Computed values

When one HCl molecule in amorphous TiSi2O6 (at one cell's bottleneck, in a ring of 1 Ti, 7 Si and 8 O atoms, centred 1.76 Å from the nearest atom of the undisturbed glass, closest contact H to O 1.69 Å) is calculated with r2SCAN+rVV10 (remark: not checked against measurements; a learned potential made the glass; bonds of the glass change; for the intact gas, which may also react with the glass; counted from a lower form of the glass), the Ea for permeation (highest transition state on the easiest route through the glass vs. the free gas) is 2.26 eV, the activation energy for diffusion, from the most stable site to the top of the easiest path through the glass is 2.55 eV and the zero-point energy correction to the permeation barrier is 0.09 eV.